Simulation summary

MS1 run on GaAl2Ir6Ca6 (Immm) (remark: doubtful: it includes the strain energy of another functional's geometry) finished: ΔE_mix vs. Immm Ca2Ir2Ga and Immm Ca2Ir2Al = -0.172 meV/atom